| formula | symmetry | functional | heat of formation [eV per atom] |
|---|---|---|---|
| AuCu7In4 intermetallic | P-3m1, trigonal | PET-OMat-S (machine-learned potential) | 0.0 |